Simulation summary

Crystal, Case, Method, Frequency below which heat is carried (50%) [cm-1], Frequency below which heat is carried (90%) [cm-1]
cubic ytterbium digermanate, 300 K, r2SCAN, 61, 222